Computed values

Within DFT-HSE06, Hg2MoO4 (P2/c) is found to have a theoretical lowest direct bandgap of 3.16 eV. Within DFT-r2SCAN, monoclinic gallium(III) sulfide (Cc) is found to have a maximum electromechanical coupling coefficient k_t² of 0.5 %, a maximum longitudinal piezoelectric strain coefficient of 3.2 pC/N, an e33,max of 0.17 C/m2, a maximum e31,f of 0.24 C/m2, a highest longitudinal piezoelectric g constant of 43.2 mV m/N and a largest ratio of the squared effective piezoelectric coefficient e31,f to the absolute permittivity of 0.5 GPa. Within DFT-PBEsol, BaYTe2 (P63/mmc) is found to have a crystal density of 5.96 g/cm³ and a Fermi-level density of states of 0.49 per eV per atom. YSnSbO6 (P321) was studied in a calculation of effective masses (r2SCAN on HSE06's structure, without spin-orbit coupling), where its ⟨mh*⟩ equals 11.96 mₑ, its m*_DOS,e equals 0.38 mₑ, its smallest principal value of the conduction-band effective mass tensor equals 0.38 mₑ, its electron effective mass in the heaviest direction equals 0.40 mₑ, its energy separation to the next conduction band at the CBM equals 2.01 eV and its DOS effective mass md* for holes equals 18.83 mₑ.